[PBEsol] Au5Ag2Al (space group Pbam, #55): incompressibility = 147 GPa
[PBEsol] CaPdNi3B (space group P6/mmm, #191), Ga_B, 1/6 substitution: energy of substitution = 1.5 eV
[r2SCAN+D3(BJ)] CsRbK2OI2 (space group I4mm, #107), O_i^{×}, 35-atom cell, chemical potentials of the pure elements: formation energy = -1.0 eV
[r2SCAN] Nb5MoC6 (space group P-62m, #189): incompressibility = 291 GPa
[HSE06+D3] W2S2SeTe (space group Cm, #8), freestanding sheet, 2-layer: calculated E_gap = 1.3 eV
[r2SCAN] Cs2LiMnO4 (space group Cmc21, #36), Cl_O (site 2 of 3), 1/16 substitution: total spin moment m_s of the cell = 9 Bohr magnetons, max. atomic spin moment m_s = 2.340 Bohr magnetons
[TASK] CdHg2Zn3Te6 (space group P31m): directionally averaged hole effective mass (harmonic mean) = 0.258 m_e
[r2SCAN+D3(BJ)] Mo3S2Se3Te (space group Cm, #8), freestanding sheet, 1-layer (remark: doubtful): electron affinity (EA) = 3.6 eV
[v2-sregTM] Nb5AlSn2 (space group C2/c, #15), Ta_Nb (15-fold site), 1/20 substitution (remark: doubtful: the cells may differ in a second way, such as a distortion that only some of them made, so their differences needn't come from the stated change): electronic density of states near the Fermi level (within about 0.4 eV) = 0.611 states/eV per atom
[LDA+U+SOC] alpha-UO3 (space group P-3m1, #164), P_O (2-fold site), 1/27 substitution: total spin moment m_s of the cell = 1.009 Bohr magnetons, max. atomic spin moment m_s = 0.277 Bohr magnetons, largest absolute orbital contribution to an atom's magnetic moment = 0.064 Bohr magnetons
[HSE06] Ta5In (space group C2/m, #12), vanadium substitutional on tantalum (site 1 of 3), 1/20 substitution: electronic density of states near the Fermi level (within about 0.4 eV) = 0.604 states/eV per atom
[PBEsol] Sc4AgZn5 (space group P4/mmm, #123), V_Zn^{×} (site 2 of 3), 40-atom cell, chemical potentials of the pure elements: formation energy = 1.4 eV
[HSEsol] normal spinel MgAl2O4, Te_Mg, 1/8 substitution: calculated largest energy gap near the Fermi level = 3.292 eV, calculated occupied-unoccupied gap = 3.292 eV
[r2SCAN] Sc8P4SeS3 (space group Fmm2): avg. distance from S to its 6 NNs = 2.679 angstrom
[r2SCAN] C14 TaCo2, Zr_Co (site 1 of 2), 1/24 substitution: energy of substitution = 1.1 eV
[PBEsol+SOC] rock-salt CrN (001) surface, film 6.1 angstroms in thickness (remark: not the ground state): workfunction = 3.8 eV